Simulation summary

Crystal & Symmetry & System & Functional & Remark & γ_surf [J m⁻²] \\
\hline
tetragonal LaVO4(1 0 0) surface & P4/nbm, #125 & 8.6 Å film & LDA & doubtful: it includes the strain energy of another functional's geometry & 0.71 \\
orthorhombic TaMoO4(1 0 0) surface & Cmmm, #65 & 3.5 Å film & PBEsol & - & 1.23 \\
hexagonal Y3IrNi2Al3(10-10) surface & P-62m, #189 & 12.1 Å film & HSE06 & doubtful: it includes the strain energy of another functional's geometry & 1.50 \\
orthorhombic Ga2BAs2Sb(1 0 0) surface & Imm2, #44 & 3.9 Å film & HSE06 & - & 0.56 \\
ZrPd2Cu & I4/mmm & (100) surface, 7.9 Å film & r2SCAN+rVV10 & - & 2.35 \\
rhombohedral Ni2CuAl4(11-20) surface & R-3m, #166 & 10.1 Å film & rev-vdW-DF2 & doubtful: it includes the strain energy of another functional's geometry & 1.59 \\
tetragonal Hf4ZrC5(1 1 0) surface & I4/m, #87 & 5.2 Å film & PBEsol & - & 3.15 \\
monoclinic LaSeO3F(0 1 0) surface & P21/m, #11 & 14.7 Å film & vdW-DF3-opt2 & doubtful: it includes the strain energy of another functional's geometry & 0.44 \\
monoclinic Pt5Cu(1 0 0) surface & C2/m, #12 & 5.8 Å film & r2SCAN & - & 1.93 \\
MnP-type PtSi(1 1 0) surface & - & 7.6 Å film & PBEsol & - & 1.69 \\
tetragonal LaIr2GeSi(1 0 0) surface & I4mm, #107 & 4.1 Å film & vdW-DF3-opt2 & doubtful: it includes the strain energy of another functional's geometry & 1.82 \\
tetragonal SrPt4Ga2(0 0 1) surface & P42/mnm, #136 & 4.0 Å film & PBEsol & - & 1.45 \\
orthorhombic Mo2RhNi(1 1 0) surface & Pmmm, #47 & 6.6 Å film & r2SCAN+rVV10 & - & 2.94 \\
ZnTa2O6 & P42/mnm & (001) surface, 18.3 Å film & PBEsol & - & 2.03 \\
tetragonal CdZn4Te5(1 0 0) surface & I-4, #82 & 4.9 Å film & PET-OMat-S (machine-learned potential) & - & 0.35 \\
tetragonal Pb4SnS5(1 0 0) surface & I4/m, #87 & 9.3 Å film & HSE06 & doubtful: the cells may differ in a second way, such as a distortion that only some of them made, so their differences needn't come from the stated change & 0.23 \\
cubic Te(0 0 1) surface & Pm-3m, #221 & 9.7 Å film & HSE06 & doubtful: it includes the strain energy of another functional's geometry & 0.12 \\
chalcopyrite CuGaTe2(1 1 0) surface & - & 8.5 Å film & LDA & doubtful: it includes the strain energy of another functional's geometry & 0.57 \\
monoclinic Ca2RuSi2(0 1 0) surface & C2/m, #12 & 4.3 Å film & r2SCAN & - & 1.22 \\
rhombohedral CoNi2Zn(11-20) surface & R-3m, #166 & 7.5 Å film & r2SCAN & - & 2.02 \\
Y4TaN5 & I4 & (110) surface, 5.3 Å film & r2SCAN & - & 1.90 \\
tetragonal YbFe4Ge2(1 0 0) surface & P42/mnm, #136 & 7.1 Å film & rMS-RPBEl & doubtful: it includes the strain energy of another functional's geometry & 1.54 \\
tetragonal Pb4SnSe2Te3(1 0 0) surface & I4mm, #107 & 4.4 Å film & MACE-MPA-0 (machine-learned potential) & - & 0.14 \\
TiAuCuIn & F-43m & (110) surface, 6.8 Å film & PBEsol & - & 1.34 \\
CeRuSi3 & I4mm & (100) surface, 10.4 Å film & r2SCAN & - & 1.49 \\
cubic CaScZnGa(1 1 0) surface & F-43m, #216 & 12.2 Å film & PBEsol & - & 0.95 \\
cubic NiBiSe(0 0 1) surface & P213, #198 & 12.3 Å film & r2SCAN+rVV10 & - & 0.72 \\
hexagonal ScPt3Al2(10-10) surface & P63/mmc, #194 & 11.1 Å film & r2SCAN & - & 2.02 \\
rhombohedral TiV2C2(11-20) surface & R-3m, #166 & 8.8 Å film & PBEsol & - & 3.57 \\
monoclinic CoPt2Ge4(0 1 0) surface & C2/m, #12 & 8.3 Å film & HSE12 & doubtful: it includes the strain energy of another functional's geometry & 1.41 \\
monoclinic Co2Pd3Ni4(0 0 1) surface & C2/m, #12 & 16.5 Å film & EAM (force field) & - & 1.75 \\
Hf2RhAu3 & P4mm & (110) surface, 4.9 Å film & HSE06 & doubtful: it includes the strain energy of another functional's geometry & 1.44 \\